PBEsol run on WV2C2 [R-3m] finished: enthalpy of formation = -0.31 eV/atom